According to r2SCAN-D4//ωB97X-D3(BJ), SeH⁻ formation through loss of neutral NiPr₂ in DEA to gaseous SeH(NiPr₂) (remark: not checked against measurements) has a 0 K thermochemical threshold energy of -0.40 eV.